Computed values

Formula, Case, Theory, Remark, Magnitude of the in-plane cation–anion polar displacement at the film center [angstrom]
"free-standing Hf₀.₅Zr₀.₅O₂ slab (parent phase: polar orthorhombic Pca21, orientation: (111), cation layers: 5)", "polar axis [001], Hf planes alternating with Zr planes, adsorbed F⁻ (positive face) and F on O sites (negative face), each at a coverage of 2 per 45 Å²", r²SCAN+rVV10, not checked against measurements, 0.470